| Crystal | Space group | Case | Method | γ_surf [J m-2] |
|---|---|---|---|---|
| Hf1 N3 Ti1 Zr1 | Imm2 | (010) slab, 9.0 Å film | DFT-PBE | 1.39 |
| Al1 Ga1 | R-3m | (10-10) slab, 10.0 Å film | PET-OMat-S (machine-learned potential) | 0.58 |